HSE06 with spin-orbit coupling where it matters, at 300 K predicts that diamond cubic Si (space group #227) has a HSE06 electron DOS mass of 1.07 m_0.